First-principles data

Formula; Symmetry; System; Method; Result
Rb2Pd3Se4; #70; (010) face, 11.3 Å film; r²SCAN; "mean nearest-neighbor separation 2.668 angstrom; vertical distance between the film's topmost and bottommost nuclei 9.367 angstrom; shortest interatomic distance 2.394 angstrom"
BiSb5Se3Te6; #8; nanosheet, 2 layers; r2SCAN+rVV10; "mean nearest-neighbor separation 2.980 angstrom; height difference Δz between the highest and lowest atoms 17.32 angstrom; average spacing between adjacent layers 10.20 angstrom"
TiSb2; #140; (101) face, 11.0 Å film; PBE; "mean nearest-neighbor separation 2.822 angstrom; vertical distance between the film's topmost and bottommost nuclei 9.584 angstrom; shortest interatomic distance 2.765 angstrom"
C49 TiSi2; #63; (001) face, 3.6 Å film; PBEsol; "mean nearest-neighbor separation 2.440 angstrom; vertical distance between the film's topmost and bottommost nuclei 1.972 angstrom; shortest interatomic distance 2.360 angstrom"
ordered Ga0.5Al0.5N; #115; (100) face, 14.1 Å film; PBEsol; "mean nearest-neighbor separation 1.888 angstrom; vertical distance between the film's topmost and bottommost nuclei 12.64 angstrom; shortest interatomic distance 1.793 angstrom"
WMoS2Se2; #8; nanosheet, 2 layers; r2SCAN+D3(BJ); "mean nearest-neighbor separation 2.445 angstrom; height difference Δz between the highest and lowest atoms 9.775 angstrom; average spacing between adjacent layers 6.415 angstrom"
ZrTiO4; Pmn21; (100) surface, 3.9 Å film; PBEsol; "mean nearest-neighbor separation 1.833 angstrom; vertical distance between the film's topmost and bottommost nuclei 2.449 angstrom; shortest interatomic distance 1.804 angstrom"
double perovskite Ba2YTaO6; #225; (110) face, 12.0 Å film; PBE; "mean nearest-neighbor separation 2.168 angstrom; vertical distance between the film's topmost and bottommost nuclei 11.41 angstrom; shortest interatomic distance 1.867 angstrom"
orthorhombic BaF2; Pnma; (010) surface, 4.1 Å film; PBE; "mean nearest-neighbor separation 2.571 angstrom; vertical distance between the film's topmost and bottommost nuclei 2.545 angstrom; shortest interatomic distance 2.569 angstrom"
SnSi2CGe2; #44; (100) face, 7.5 Å film; LDA; "mean nearest-neighbor separation 2.065 angstrom; vertical distance between the film's topmost and bottommost nuclei 6.408 angstrom; shortest interatomic distance 1.768 angstrom"
Ti2Sn2MoSe10; #5; nanosheet, 1 layer; rev-vdW-DF2; "mean nearest-neighbor separation 2.576 angstrom; height difference Δz between the highest and lowest atoms 3.240 angstrom; a-axis lattice constant 6.306 angstrom; lattice parameter b 18.40 angstrom"
CuPt-type GaAs0.5Sb0.5; -; (11-20) face, 8.5 Å film; PBE; "mean nearest-neighbor separation 2.535 angstrom; vertical distance between the film's topmost and bottommost nuclei 7.264 angstrom; shortest interatomic distance 2.476 angstrom"
ZrTiNbN3; #44; (010) face, 8.8 Å film; PBEsol; "mean nearest-neighbor separation 2.121 angstrom; vertical distance between the film's topmost and bottommost nuclei 6.761 angstrom; shortest interatomic distance 2.062 angstrom"
ZrMoCN; P3m1; (11-20) surface, 9.0 Å film; LDA; "mean nearest-neighbor separation 2.096 angstrom; vertical distance between the film's topmost and bottommost nuclei 7.691 angstrom; shortest interatomic distance 1.979 angstrom"
CuPt-ordered InAs0.5Sb0.5; -; (11-20) face, 8.8 Å film; LDA; "mean nearest-neighbor separation 2.641 angstrom; vertical distance between the film's topmost and bottommost nuclei 7.561 angstrom; shortest interatomic distance 2.590 angstrom"
PtNiCu2; #25; (110) face, 8.5 Å film; PBEsol; "mean nearest-neighbor separation 2.515 angstrom; vertical distance between the film's topmost and bottommost nuclei 6.400 angstrom; shortest interatomic distance 2.485 angstrom"
Na3PN2O6; #44; (010) face, 10.5 Å film; r²SCAN; "mean nearest-neighbor separation 1.602 angstrom; vertical distance between the film's topmost and bottommost nuclei 8.760 angstrom; shortest interatomic distance 1.266 angstrom"
In2PSb; R3m; (11-20) surface, 8.9 Å film; PBE; "mean nearest-neighbor separation 2.643 angstrom; vertical distance between the film's topmost and bottommost nuclei 7.787 angstrom; shortest interatomic distance 2.559 angstrom"
YHfCoNi; #26; (010) face, 10.3 Å film; PBE; "mean nearest-neighbor separation 2.546 angstrom; vertical distance between the film's topmost and bottommost nuclei 9.290 angstrom; shortest interatomic distance 2.410 angstrom"
hexagonal LaCl3; P63/m; (0001) surface, 4.4 Å film; r²SCAN; "mean nearest-neighbor separation 2.804 angstrom; vertical distance between the film's topmost and bottommost nuclei 3.069 angstrom; shortest interatomic distance 2.804 angstrom"
NbMo; #65; (010) face, 4.6 Å film; PBE; "mean nearest-neighbor separation 2.664 angstrom; vertical distance between the film's topmost and bottommost nuclei 2.297 angstrom; shortest interatomic distance 2.541 angstrom"
Ga3SbS4; #139; (100) face, 10.8 Å film; PBEsol; "mean nearest-neighbor separation 2.541 angstrom; vertical distance between the film's topmost and bottommost nuclei 8.066 angstrom; shortest interatomic distance 2.512 angstrom"
CuO; #131; (101) face, 7.7 Å film; PBE; "mean nearest-neighbor separation 1.877 angstrom; vertical distance between the film's topmost and bottommost nuclei 6.165 angstrom; shortest interatomic distance 1.838 angstrom"
InGaS2; R3m; sheet, 2 layers; PBE+D3(BJ); "mean nearest-neighbor separation 2.443 angstrom; height difference Δz between the highest and lowest atoms 12.85 angstrom; average spacing between adjacent layers 7.912 angstrom"
zinc-blende CdS; F-43m; (110) surface, 10.3 Å film; PBEsol; "mean nearest-neighbor separation 2.484 angstrom; vertical distance between the film's topmost and bottommost nuclei 8.572 angstrom; shortest interatomic distance 2.450 angstrom"
MgZnHgTe3; Imm2; (100) surface, 4.5 Å film; PBEsol; "mean nearest-neighbor separation 2.655 angstrom; vertical distance between the film's topmost and bottommost nuclei 3.055 angstrom; shortest interatomic distance 2.563 angstrom"
AuCuSn2; #164; (11-20) face, 4.3 Å film; PBE; "mean nearest-neighbor separation 2.644 angstrom; vertical distance between the film's topmost and bottommost nuclei 2.472 angstrom; shortest interatomic distance 2.636 angstrom"
NbPdSi; #62; (001) face, 7.4 Å film; PBEsol; "mean nearest-neighbor separation 2.504 angstrom; vertical distance between the film's topmost and bottommost nuclei 5.841 angstrom; shortest interatomic distance 2.417 angstrom"
TaC; #216; (110) face, 8.5 Å film; PBEsol; "mean nearest-neighbor separation 2.033 angstrom; vertical distance between the film's topmost and bottommost nuclei 6.902 angstrom; shortest interatomic distance 2.006 angstrom"
Ni2B; #140; (101) face, 6.4 Å film; PBEsol; "mean nearest-neighbor separation 2.019 angstrom; vertical distance between the film's topmost and bottommost nuclei 5.164 angstrom; shortest interatomic distance 1.974 angstrom"
CoPdNi; #156; (11-20) face, 7.8 Å film; PBEsol; "mean nearest-neighbor separation 2.398 angstrom; vertical distance between the film's topmost and bottommost nuclei 6.758 angstrom; shortest interatomic distance 2.319 angstrom"
AgTiGe; -; (10-10) film, about 12 Å thick (on the ordered crystal's own axes), with Pd for the outermost Ag; PBE; "mean nearest-neighbor separation 2.565 angstrom; height difference Δz between the highest and lowest atoms 9.864 angstrom; distance from a substituted site to the nearest host atom in the film 2.474 angstrom"